compound, symmetry, method, remark, result
Hf3Zr2C5, I4/mmm, PBEsol, without LO-TO splitting, highest optical phonon frequency at Γ 604 cm^-1
SnGe3Se4S4, No. 1, TM, doubtful: it includes the strain energy of another functional's geometry, ΔE_mix vs. Pc GeSeS and Pc SnSeS 1.208 meV per atom